DFT results

compound  space group  system  functional  remark  result
AgRuNb2  P4/mmm, no. 123  -  HISS  without LO-TO splitting  highest zone-center phonon 260 cm-1
SnPb5Te6  C2/m, no. 12  ε_biax = +2.25% in the (100) plane, all other strains zero  r2SCAN meta-GGA  -  energy relative to the unstrained cell 9.841 meV/atom; mean in-plane stress, positive in tension 1.937 GPa
Li2LaS3  P-3m1  -  HSE06 hybrid DFT  -  density of states within about 0.2 eV of the Fermi level 0.623 states/eV per atom; elastic constant C11 73.12 GPa; elastic constant C12 37.72 GPa; elastic constant C13 23.68 GPa; elastic constant C33 48.35 GPa; elastic constant C44 -24.34 GPa
ordered HfSe1.5Te0.5  Cm, no. 8  external pressure of 8 GPa  HSE06+D3(BJ)  -  theoretical band gap 0.00 eV
BaCu2Ni  R3m  on the lattice of BaIr2Ni  DFT-LDA  -  density of states within about 0.2 eV of the Fermi level 0.589 states/eV per atom; mean Fermi velocity 4.583 10⁵ m/s
Ni2Co2PdPt  Imm2, no. 44  -  GGA-PBEsol  -  bulk modulus 228 GPa
ordered CdS0.2Se0.8  I-4m2, no. 119  -  HSE06 hybrid DFT  -  theoretical smallest direct gap 1.585 eV
Be4HgSe4Te  Imm2, no. 44  -  r2SCAN meta-GGA  -  volume 20.4 Å³/atom